compound; symmetry; system; method; remark; result
GeSi2; C2/m; -; GLLB-SC; -; calculated band gap 0.94 eV
LaAuSe2; C2/m; biaxially strained by -1% in the (001) plane; r²SCAN; -; volume 30.2 Å³/atom
ZnFeP2O7; P1; -; SevenNet-l3i5 (machine-learned potential); doubtful: the cell and its end members may not have kept one structure; energy of mixing from Fe2P2O7 and Zn2P2O7 in the C2/m structure -3.091 meV/atom
Mg2CdN2; C2/m; -; HSE06; -; volume 14.5 Å³/atom
CuZr2Sb3; P-4m2; -; HSE06; -; lowest optical phonon at the zone centre (negative if imaginary) 72.37 cm⁻¹
BaTiN2; P4/nmm; -; HSE06; -; calculated smallest direct gap 1.974 eV
ZrAs2O6F2; P-3m1; at 6 gigapascals; rVV10; doubtful: two programs disagree under rVV10; lowest optical phonon at the zone centre (negative if imaginary) 44.69 cm⁻¹
LuScSe2; P4/mmm; -; HSE06; -; bulk modulus 89 GPa
CdZrZn2; P4/mmm; keeping the MgZrZn2 lattice; PBEsol; without LO-TO splitting; highest zone-center phonon frequency 199 cm-1
CsRbO2; Imm2; -; DD-r²SCANH; -; calculated smallest direct gap 4.751 eV
Cs3BO3; P63/m; -; PBEsol; doubtful; "mean electronic relative permittivity 2.587; long-wavelength refractive index (mean over directions) 1.608"
Ti3VC2Ga2; P3m1; -; r²SCAN; -; volume 13.1 Å³/atom
CdIn2GeSb3As; Cm; -; PBEsol; -; "mean distance from As to its 4 nearest neighbours 2.607 Å; mean distance from Sb to its 4 nearest neighbours 2.769 Å"
KLiNb2O6; R3m; -; PBEsol; -; mean electron effective mass 0.81 m_e
Mg3ZnTe4; P-43m; -; r²SCAN; -; "density 4.156 g/cm³; mean distance to the nearest neighbour 2.720 Å; lattice constant a 6.376 Å; mean distance from Zn to its 4 nearest neighbours 2.677 Å; mean distance from Mg to its 4 nearest neighbours 2.790 Å"
RbAgZnO2; I4mm; -; LDA; -; volume 17.4 Å³/atom
MgCd2S2Se; I-4m2; -; PBEsol; -; hole mass (harmonic mean over directions) 0.361 m_e
KHBr2; R-3m; -1.2% axial strain in the [1-100] direction; TPSSh; -; calculated band gap 5.58 eV
NbHfS4; P-6m2; -; LDA; doubtful: it includes the strain energy of another functional's geometry; formation energy -1.33 eV/atom
GeS2; Fdd2; -; PBEsol; without LO-TO splitting; highest zone-center phonon frequency 428 cm-1
NaBeAs; P-6m2; -; LDA; -; mean electron effective mass 0.37 m_e
Ga2AlB2Sb5; R3m; -; PBEsol; -; volume 24.2 Å³/atom
Zr3NbTi4Ge4; Amm2; -; r²SCAN; -; formation energy -0.75 eV/atom
AlHfZn; I4mm; -; PBEsol; -; bulk modulus 110 GPa
Nb3WS8; C2/m; -; r²SCAN+D3(BJ); -; "mean distance from Nb to its 6 nearest neighbours 2.467 Å; mean distance from W to its 6 nearest neighbours 2.429 Å"
BaMgAg2Si; I-4m2; on the lattice of BaMgAg2Al; PBEsol; without LO-TO splitting; highest zone-center phonon frequency 216 cm-1
Ni2PtCo; P4/mmm; -; r²SCAN; -; volume 12.0 Å³/atom
InAl2NAs2; Imm2; -; PET-MAD-S 1.6 (machine-learned potential); -; volume 19.7 Å³/atom
MnSnS4; P2/m; +1.5% shear strain between [010] and [001]; PBEsol+DMFT; -; calculated band gap 0.21 eV
ScHfNbO6; P-31c; -; PBEsol; -; static dielectric constant 46.0
As4O2S2TeSe; Cm; -; PBEsol; doubtful: it includes the strain energy of another functional's geometry; formation energy -0.40 eV/atom
In4Al2PBi5; P3m1; -; HSE06; -; volume 34.0 Å³/atom